At the r2SCAN with HSE06 band edges level, the Al3Ba–a-Al2O3 interface (remark: a learned potential made the glass; doubtful) shows a Schottky barrier height for holes of 5.05 eV.
According to r2SCAN with HSE06 band edges, the Sr3Ir–a-ZrO2 interface (remark: a learned potential made the glass; doubtful) has a Schottky barrier height for holes of 4.39 eV.
According to r2SCAN with hybrid band edges, amorphous Ti0.5Y0.5O1.07N0.46 on 4H-SiC (remark: a learned potential made the glass) has a band offset VBM(4H-SiC) − VBM(Ti0.5Y0.5O1.07N0.46) of 1.32 eV.
At the r2SCAN with HSE06 band edges level, the Pt3Nb–a-ZrO2 interface (remark: a learned potential made the glass; doubtful) shows a Schottky barrier height for holes of 3.26 eV.